DFT results

[r2SCAN meta-GGA] amorphous La2O3-SiO2-Ta2O5-Al2O3 (molar ratio 60.5:24.6:10.5:4.4) (remark: a learned potential made the glass): static dielectric constant = 22.360
[r2SCAN+rVV10] amorphous Zr69Y31 oxide (remark: a learned potential made the glass): density = 5.394 g/cm³, Young's modulus = 121.183 GPa, mean coordination of the cations = 6.454, mean bond length = 2.187 Å, formation energy = -3.719 eV/atom
[r2SCAN with HSE06's shift] amorphous HfO2-TiO2 (molar ratio 51:49) (remark: a learned potential made the glass): calculated Tauc gap = 4.167 eV, refractive index at 633 nm = 2.278
[r2SCAN+rVV10] amorphous Se43Si32Ge25 (remark: a learned potential made the glass; this method failed its lab check; its conductivities tend to be low): Allen-Feldman thermal conductivity (100 K) = 0.177 W/(m K), Allen-Feldman thermal conductivity (150 K) = 0.195 W/(m K), Allen-Feldman thermal conductivity (200 K) = 0.204 W/(m K), Allen-Feldman thermal conductivity (250 K) = 0.209 W/(m K), Allen-Feldman thermal conductivity (400 K) = 0.215 W/(m K), Allen-Feldman thermal conductivity (500 K) = 0.217 W/(m K)